Calculated properties

formula  system  theory  remark  result
gaseous RhCl2Br  name: bromodichlororhodium  ωB97M-V//ωB97X-D3(BJ)  not checked against measurements; a ground state's spin is unsure; not a one-electron transition, so may not be a spectrum's first strong band  first VDE of the corresponding monoanion 4.89 eV
gaseous IrCp(CO)(CNMe)  name: carbonyl(cyclopentadienyl)(methyl isocyanide)iridium  PBE0-D3(BJ)//ωB97X-D3(BJ)  not checked against measurements; the ion is at best metastable  first VDE of the corresponding monoanion 1.22 eV
gaseous CoF(CO)3  name: tricarbonylfluorocobalt  r²SCAN-D4//ωB97X-D3(BJ)  not checked against measurements  first VDE of the corresponding monoanion 2.48 eV
gaseous 1,2,4,5-C6H2F4  name: 1,2,4,5-tetrafluorobenzene  ωB97M-V//ωB97X-D3(BJ)  not checked against measurements; the ion is at best metastable  first VDE of the corresponding monoanion 0.29 eV
gaseous Si2H4  name: disilene  ωB97M-V//ωB97X-D3(BJ)  not checked against measurements  first VDE of the corresponding monoanion 1.68 eV
gaseous Fe(CO)3(OH2)  name: aquatricarbonyliron  B2GP-PLYP-D3(BJ)//ωB97X-D3(BJ)  not checked against measurements; the double hybrid and the other functionals disagree; a ground state's spin is unsure; spin-contaminated; an electronic state is unsure  E(neutral) − E(anion) at the optimised anion geometry (weakly bound fragments) 1.65 eV
gaseous SiMeF3  name: trifluoro(methyl)silane  B2GP-PLYP-D3(BJ)//ωB97X-D3(BJ)  not checked against measurements; the ion is at best metastable  first VDE of the corresponding monoanion 1.55 eV
gaseous FeO(OH)  name: hydroxooxoiron  PBE0-D3(BJ)//ωB97X-D3(BJ)  not checked against measurements  first VDE of the corresponding monoanion 2.13 eV
gaseous SiHFCl2  name: dichlorofluorosilane  ωB97M-V//ωB97X-D3(BJ)  not checked against measurements  first VDE of the corresponding monoanion 2.54 eV
gaseous PdCp(OH)  name: (cyclopentadienyl)(hydroxo)palladium  B2GP-PLYP-D3(BJ)//ωB97X-D3(BJ)  not checked against measurements  first VDE of the corresponding monoanion 2.42 eV
gaseous HfCl(OMe)3  name: chlorotrimethoxohafnium  r²SCAN-D4//ωB97X-D3(BJ)  not checked against measurements; the ion is at best metastable  first VDE of the corresponding monoanion 1.76 eV
gaseous Zr(OH)2  name: dihydroxozirconium  ωB97M-V//ωB97X-D3(BJ)  not checked against measurements  first VDE of the corresponding monoanion 0.68 eV
gaseous RuOCl3  name: trichlorooxoruthenium  B2GP-PLYP-D3(BJ)//ωB97X-D3(BJ)  not checked against measurements; spin-contaminated  first VDE of the corresponding monoanion 3.86 eV
gaseous SiMe3(NCO)  name: (isocyanato)trimethylsilane  r²SCAN-D4//ωB97X-D3(BJ)  not checked against measurements; the ion is at best metastable  first VDE of the corresponding monoanion 1.15 eV
gaseous Ni(CO)3(PMe3)  name: tricarbonyl(trimethylphosphine)nickel  PBE0-D3(BJ)//ωB97X-D3(BJ)  not checked against measurements; the double hybrid and the other functionals disagree; the ion is at best metastable  first VDE of the corresponding monoanion 0.60 eV
gaseous ReO2(OMe)  name: methoxodioxorhenium  ωB97M-V//ωB97X-D3(BJ)  not checked against measurements; spin-contaminated  first VDE of the corresponding monoanion 2.37 eV
gaseous Mo(CO)(NO)  name: carbonyl(nitrosyl)molybdenum  CCSD(T)//ωB97X-D3(BJ)  not checked against measurements; spin-contaminated; not a one-electron transition, so may not be a spectrum's first strong band  first VDE of the corresponding monoanion 1.47 eV
gaseous RuOI  name: iodooxoruthenium  B2GP-PLYP-D3(BJ)//ωB97X-D3(BJ)  not checked against measurements; spin-contaminated; an electronic state is unsure; probably a little low, as the bonds to iodine come out too short  first VDE of the corresponding monoanion 3.66 eV
gaseous Si2H5Cl  name: chlorodisilane  PBE0-D3(BJ)//ωB97X-D3(BJ)  not checked against measurements  first VDE of the corresponding monoanion 1.80 eV
gaseous ZrI2  name: zirconium diiodide  ωB97M-V//ωB97X-D3(BJ)  not checked against measurements; a ground state's spin is unsure; probably a little low, as the bonds to iodine come out too short  first VDE of the corresponding monoanion 1.74 eV
gaseous RhF2(NH2)  name: amidodifluororhodium  B2GP-PLYP-D3(BJ)//ωB97X-D3(BJ)  not checked against measurements  first VDE of the corresponding monoanion 3.30 eV
gaseous Sc(NH2)  name: amidoscandium  CCSD(T)//ωB97X-D3(BJ)  not checked against measurements  first VDE of the corresponding monoanion 0.58 eV
gaseous Co(CO)(NO)(N2)  name: carbonyl(dinitrogen)(nitrosyl)cobalt  B2GP-PLYP-D3(BJ)//ωB97X-D3(BJ)  not checked against measurements; the double hybrid and the other functionals disagree; an electronic state is unsure  first VDE of the corresponding monoanion 0.76 eV
gaseous MoOCl(NMe2)  name: chloro(dimethylamido)oxomolybdenum  CCSD(T)//ωB97X-D3(BJ)  not checked against measurements  first VDE of the corresponding monoanion 1.52 eV